Simulation summary

Li2ScO6I in R-3 (P = 8 GPa) was studied in M05, where its calculated VBM–CBM gap equals 5.98 eV.

GaAl5N5As in R3 was studied in PBEsol, where its calculated VBM–CBM gap equals 1.68 eV.